Within AMSET (on r2SCAN's bands), defect chalcopyrite ZnAl₂Te₄ (light: 450, lifetime: 1, gap: HSE06, bands: semilocal) is found to have an electron mobility (μe) of the cell's absorber of 142.6 cm²/Vs and a μh in the photovoltaic cell of 58.7 cm²/Vs.

CdZn₂Te₃ in #36 (light: lamp, lifetime: 1, gap: HSE06, bands: semilocal) was studied in AMSET (on r2SCAN's bands), where its electron mobility (μe) of the cell's absorber equals 652.5 cm²/Vs and its μh in the photovoltaic cell equals 54.0 cm²/Vs.

chalcopyrite LiInTe2 in I-42d (light: 520, lifetime: 1, gap: G0W0, bands: semilocal) was studied in AMSET (on r2SCAN's bands), where its electron mobility (μe) of the cell's absorber equals 118.1 cm²/Vs and its μh in the photovoltaic cell equals 30.9 cm²/Vs.

Within AMSET (on r2SCAN's bands), AgZn₂AlTe₄ in #121 (light: 638, lifetime: 1, gap: HSE06, bands: semilocal) is found to have an electron mobility (μe) of the cell's absorber of 601.6 cm²/Vs and a μh in the photovoltaic cell of 80.4 cm²/Vs.

CdAlSbTe in #160 (light: sun, lifetime: 1, gap: HSE06, bands: semilocal) was studied in AMSET (on r2SCAN's bands), where its electron mobility (μe) of the cell's absorber equals 1166.5 cm²/Vs and its μh in the photovoltaic cell equals 158.9 cm²/Vs.

Within AMSET (on r2SCAN's bands), LiBa₃Sc₂GaAs₂O₅ in #119 (light: sun, lifetime: 1, gap: G0W0, bands: semilocal) is found to have an electron mobility (μe) of the cell's absorber of 45.0 cm²/Vs and a μh in the photovoltaic cell of 18.2 cm²/Vs.

HgZn₂In₄Se₉ in #5 (light: sun, lifetime: 1, gap: HSE06, bands: semilocal) was studied in AMSET (on r2SCAN's bands), where its electron mobility (μe) of the cell's absorber equals 277.2 cm²/Vs and its μh in the photovoltaic cell equals 23.5 cm²/Vs.

Within AMSET (on r2SCAN's bands), MgHgZn₂Te₄ in #121 (light: sun, lifetime: 1, gap: HSE06, bands: semilocal) is found to have an electron mobility (μe) of the cell's absorber of 360.9 cm²/Vs and a μh in the photovoltaic cell of 42.3 cm²/Vs.

KCuS in #63 (light: 450, lifetime: 1, gap: HSE06, bands: semilocal) was studied in AMSET (on r2SCAN's bands), where its electron mobility (μe) of the cell's absorber equals 25.4 cm²/Vs and its μh in the photovoltaic cell equals 9.5 cm²/Vs.

Within AMSET (on r2SCAN's bands), CdZn4Te5 in I-4m2 (light: lamp, lifetime: 1, gap: HSE06, bands: semilocal) is found to have an electron mobility (μe) of the cell's absorber of 659.7 cm²/Vs and a μh in the photovoltaic cell of 62.4 cm²/Vs.

CuZnSiPSe₂ in #122 (light: 638, lifetime: 1, gap: HSE06, bands: semilocal) was studied in AMSET (on r2SCAN's bands), where its electron mobility (μe) of the cell's absorber equals 611.6 cm²/Vs and its μh in the photovoltaic cell equals 84.7 cm²/Vs.

Within AMSET (on r2SCAN's bands), beta-NaFeO2-type CdGeN₂ (light: 520, lifetime: 1, gap: HSE06, bands: semilocal) is found to have an electron mobility (μe) of the cell's absorber of 792.9 cm²/Vs and a μh in the photovoltaic cell of 21.3 cm²/Vs.

Within AMSET (on r2SCAN's bands), CdZnSe2 in P-4m2 (light: lamp, lifetime: 1, gap: HSE06, bands: semilocal, shift: 0.09) (remark: with an input set by hand) is found to have an electron mobility (μe) of the cell's absorber of 466.5 cm²/Vs and a μh in the photovoltaic cell of 33.0 cm²/Vs.

Within AMSET (on r2SCAN's bands), TlPb2SbO4 in Pmn21 (light: 405, lifetime: 1, gap: HSE06, bands: semilocal) is found to have an electron mobility (μe) of the cell's absorber of 45.1 cm²/Vs and a μh in the photovoltaic cell of 2.0 cm²/Vs.

Within AMSET (on r2SCAN's bands), Cd₂Zn₃Se₅ in #119 (light: lamp, lifetime: 1, gap: HSE06, bands: semilocal) is found to have an electron mobility (μe) of the cell's absorber of 445.1 cm²/Vs and a μh in the photovoltaic cell of 27.4 cm²/Vs.

Within AMSET (on r2SCAN's bands), TaOI2Br in C2/m (light: lamp, lifetime: 1, gap: G0W0, bands: semilocal) is found to have an electron mobility (μe) of the cell's absorber of 1.0 cm²/Vs and a μh in the photovoltaic cell of 8.0 cm²/Vs.

Within AMSET (on r2SCAN's bands), Bi₂Mg₈Te₅ in #119 is found to have an electron mobility (μe) of the cell's absorber of 344.7 cm²/Vs and a μh in the photovoltaic cell of 98.9 cm²/Vs.

Within AMSET (on r2SCAN's bands), CuCd₂AlSe₄ in #121 (light: lamp, lifetime: 1, gap: HSE06, bands: semilocal) is found to have an electron mobility (μe) of the cell's absorber of 446.5 cm²/Vs and a μh in the photovoltaic cell of 8.2 cm²/Vs.

Within AMSET (on r2SCAN's bands), ZnGaAlAs₂Se in #156 (light: 638, lifetime: 1, gap: HSE06, bands: semilocal) is found to have an electron mobility (μe) of the cell's absorber of 1407.1 cm²/Vs and a μh in the photovoltaic cell of 122.3 cm²/Vs.

Within AMSET (on r2SCAN's bands), chalcopyrite CdSiAs2 in I-42d (light: lamp, lifetime: 1, gap: HSE06, bands: semilocal) is found to have an electron mobility (μe) of the cell's absorber of 2408.6 cm²/Vs and a μh in the photovoltaic cell of 357.7 cm²/Vs.

Cu₂MgGeSe₄ in #82 (light: sun, lifetime: 1, gap: HSE06, bands: semilocal) was studied in AMSET (on r2SCAN's bands), where its electron mobility (μe) of the cell's absorber equals 1437.5 cm²/Vs and its μh in the photovoltaic cell equals 72.8 cm²/Vs.

Within AMSET (on r2SCAN's bands), CdZn₃Si₄As₈ in #1 is found to have an electron mobility (μe) of the cell's absorber of 769.4 cm²/Vs and a μh in the photovoltaic cell of 399.5 cm²/Vs.